{"formula": "the reaction Mo(C2H5)Cl3* → MoCl3* + C2H5* on Mo(110)", "xc": "rev-vdW-DF2", "remark": "this method puts whole depositions too far uphill; a bond is so stretched that an adsorbate may be little more than its pieces", "reaction energy with each species adsorbed separately [eV]": 0.22}
{"formula": "CHCHCHC(CH)CHC* → CCHCHC(CH)CHC* + H* on Rh(111)", "xc": "RPBE//rev-vdW-DF2", "remark": "not checked against measurements", "reaction energy with each species adsorbed separately [eV]": -0.10}
{"formula": "CH3NH* → CH2NH* + H* on Cu(111)", "xc": "rev-vdW-DF2", "remark": "not checked against measurements", "reaction energy with each species adsorbed separately [eV]": 0.43}
{"formula": "amorphous SiCN:H with a hydrogen content of 39 at.% (simulation cell Si36N22C28H54)", "case": "reaction Si-CH3 + HF → Si-F + CH4 of one molecule with one Si-CH3 bond, search over bonds of this kind, lowest result", "xc": "rev-vdW-DF2 on r²SCAN+rVV10 geometries", "remark": "the same calculation in r2SCAN+rVV10 missed its lab check on reaction energies; the glass is a bond-switching model", "energy change on reaction (starting from the free gas and the empty glass, by-product lost to the gas phase, negative if energetically favoured) [eV]": -2.09}